| formula | symmetry | method | result |
|---|---|---|---|
| chalcopyrite MgSiP2 | I-42d | r²SCAN | modulus of elasticity in shear 38 GPa; Young's modulus E 98 GPa |
| Cs2Se | Pnma, No. 62 | HSE06+D3 | volume 41.1 Å³ per atom |
| BiSrO3 | P21/c, No. 14 | AMSET without the carriers' screening of phonons (r2SCAN's bands fitted to HSE06's, with spin-orbit coupling) | fraction of electron scattering due to polar phonons in the pure crystal at 900 K 98 %; n-type power factor anisotropy at 900 K (AMSET, best-axis peak over worst-axis value at the same doping) 1.4; peak n-type thermoelectric power factor S²σ at 900 K along the most favorable axis, from AMSET 7.7 μW/(cm K²); electrical conductivity σ calculated with AMSET for 10¹⁹ cm⁻³ electron doping at 900 K 18 S/cm; electron mobility at n = 10¹⁹ cm⁻³ and 900 K (AMSET) 11 cm² V⁻¹ s⁻¹ |
| WZn3N4 | Pmn21, No. 31 | r2SCAN+rVV10 | bulk elastic modulus 166 GPa |